Simulation summary

gas-phase dissociation (SiMe2OMe)2O⁻ (in loosely held pieces) → (CH3)2SiOSi(CH3)2OCH3⁻ + OCH3, parent molecule: 1,3-dimethoxytetramethyldisiloxane
functional: ωB97M-V//ωB97X-D3(BJ)
remark: not checked against measurements; the ion is at best metastable
D(0 K): 3.63 eV

gas-phase dissociation mmp⁻ → CH3OCH2C(CH3)2 + O⁻, parent molecule: 1-methoxy-2-methyl-2-propoxyl radical
functional: ωB97M-V//ωB97X-D3(BJ)
remark: not checked against measurements
D(0 K): 4.49 eV

gas-phase dissociation Si(NMe2)(OMe)2⁺ → Si(OMe)2 + NMe2⁺
functional: ωB97M-V//ωB97X-D3(BJ)
remark: not checked against measurements; a ground state's spin is unsure; the ion is taken intact, though it has a lower isomer
D(0 K): 5.07 eV

gas-phase dissociation AlH2(NMe3)⁺ → AlH(NMe3)⁺ + H
functional: ωB97M-V//ωB97X-D3(BJ)
remark: not checked against measurements
D(0 K): 3.59 eV

gas-phase dissociation ScH(NHMe)2⁺ (rearranged) → Sc(NHMe)2 + H⁺
functional: ωB97M-V//ωB97X-D3(BJ)
remark: not checked against measurements
D(0 K): 10.13 eV

gas-phase dissociation TiH(NHMe)3⁻ → TiH(NHMe)2⁻ + NHMe
functional: ωB97M-V//ωB97X-D3(BJ)
remark: not checked against measurements
D(0 K): 3.73 eV

gas-phase dissociation GeCl3(NMe2)⁺ → GeCl2(NMe2)⁺ + Cl
functional: ωB97M-V//ωB97X-D3(BJ)
remark: not checked against measurements
D(0 K): 2.69 eV

gas-phase reaction Co(CO)$_3$⁻ → Co(CO)$_2$⁻ + CO
functional: ωB97M-V//ωB97X-D3(BJ)
remark: not checked against measurements; unsure, as CCSD(T) disagrees; the double hybrid and the other functionals disagree; a ground state's spin is unsure; spin-contaminated
D(0 K): 1.72 eV

unimolecular decomposition of the free BOBr cation to O + BBr⁺
functional: ωB97M-V//ωB97X-D3(BJ)
remark: not checked against measurements
D(0 K): 5.97 eV

gas-phase dissociation AlCl3(thf)⁺ → AlCl2(thf) + Cl⁺, thf: tetrahydrofuran
functional: ωB97M-V//ωB97X-D3(BJ)
remark: not checked against measurements
D(0 K): 8.55 eV

the gas-phase dissociation TiCl2(OEt)⁺ → TiCl(OEt)⁺ + Cl
functional: ωB97M-V//ωB97X-D3(BJ)
remark: not checked against measurements
D(0 K): 3.53 eV

reaction GeClI⁺(g) → GeI(g) + Cl⁺(g)
functional: ωB97M-V//ωB97X-D3(BJ)
remark: not checked against measurements
D(0 K): 7.49 eV

gas-phase dissociation AlCl2(NiPr2)⁺ → AlCl2 + NiPr2⁺ (rearranged)
functional: ωB97M-V//ωB97X-D3(BJ)
remark: not checked against measurements
D(0 K): 1.28 eV

gas-phase dissociation ZnMeI⁻ → ZnMe⁻ + I
functional: ωB97M-V//ωB97X-D3(BJ)
remark: not checked against measurements
D(0 K): 2.99 eV

gas-phase dissociation of the loosely bound CHF$_2$Cl⁻ complex into CF$_2$Cl⁻ and H
functional: ωB97M-V//ωB97X-D3(BJ)
remark: not checked against measurements
D(0 K): 2.67 eV

the gas-phase dissociation Ge(SiCl3)Cl3⁻ → GeCl3 + SiCl3⁻
functional: ωB97M-V//ωB97X-D3(BJ)
remark: not checked against measurements
D(0 K): 1.75 eV

the gas-phase dissociation GaMe(AsH3)⁺ → Ga(AsH3) + CH3⁺
functional: ωB97M-V//ωB97X-D3(BJ)
remark: not checked against measurements
D(0 K): 5.30 eV

the gas-phase dissociation NiCl2(py)⁺ → NiCl2⁺ + pyridine, py: pyridine
functional: ωB97M-V//ωB97X-D3(BJ)
remark: not checked against measurements; a ground state's spin is unsure; spin-contaminated
D(0 K): 3.26 eV

gas-phase dissociation TiCpH2⁺ (rearranged) → TiCpH⁺ + H
functional: ωB97M-V//ωB97X-D3(BJ)
remark: not checked against measurements
D(0 K): 2.68 eV

removal of one neutral oxygen atom from gaseous SnOCl2⁻ to leave SnCl2⁻
functional: ωB97M-V//ωB97X-D3(BJ)
remark: not checked against measurements
D(0 K): 3.66 eV

unimolecular decomposition VCl$_3$I⁻ → Cl + VCl$_2$I⁻ in vacuum
functional: ωB97M-V//ωB97X-D3(BJ)
remark: not checked against measurements; unsure, as CCSD(T) disagrees
D(0 K): 3.91 eV

fragmentation of gas-phase Ru(PF$_3$)$_4$⁺ to PF$_3$⁺ and neutral Ru(PF$_3$)$_3$
functional: ωB97M-V//ωB97X-D3(BJ)
remark: not checked against measurements; a ground state's spin is unsure
D(0 K): 5.81 eV

fragmentation of gas-phase AsH$_2$(NCO)⁺ to NCO⁺ and neutral AsH$_2$
functional: ωB97M-V//ωB97X-D3(BJ)
remark: not checked against measurements
D(0 K): 5.22 eV

gas-phase dissociation GaMe2Ph⁻ → GaMe2 + Ph⁻
functional: ωB97M-V//ωB97X-D3(BJ)
remark: not checked against measurements
D(0 K): 2.68 eV

gas-phase dissociation ZrMeF3⁺ → ZrMeF2⁺ + F
functional: ωB97M-V//ωB97X-D3(BJ)
remark: not checked against measurements
D(0 K): 4.34 eV

reaction SiF(SH)⁺(g) → Si(SH)(g) + F⁺(g)
functional: ωB97M-V//ωB97X-D3(BJ)
remark: not checked against measurements
D(0 K): 14.22 eV

gas-phase dissociation EtCOOH⁺ → CH3CH2CO2⁺ (rearranged) + H, parent molecule: propionic acid
functional: ωB97M-V//ωB97X-D3(BJ)
remark: not checked against measurements
D(0 K): 1.36 eV

the gas-phase dissociation SiMe2Cl⁻ → SiMeCl + CH3⁻
functional: ωB97M-V//ωB97X-D3(BJ)
remark: not checked against measurements
D(0 K): 3.82 eV

the gas-phase dissociation Pd(hfac)2⁻ → Pd(hfac) + hfac⁻, hfac: hexafluoroacetylacetonato
functional: ωB97M-V//ωB97X-D3(BJ)
remark: not checked against measurements
D(0 K): 2.20 eV

gas-phase reaction Si(O)HBr⁺ → Si(O)H⁺ (rearranged) + Br
functional: ωB97M-V//ωB97X-D3(BJ)
remark: not checked against measurements; the ion is at best metastable
D(0 K): -0.74 eV

reaction S(O)H⁺(g) → SH(g) + O⁺(g)
functional: ωB97M-V//ωB97X-D3(BJ)
remark: not checked against measurements; unsure, as CCSD(T) disagrees
D(0 K): 8.04 eV

gas-phase dissociation Cu(nacnac)(PH3)⁺ → Cu(nacnac)⁺ + PH3, nacnac: N,N'-dimethyl-2,4-pentanediiminato
functional: ωB97M-V//ωB97X-D3(BJ)
remark: not checked against measurements
D(0 K): 1.43 eV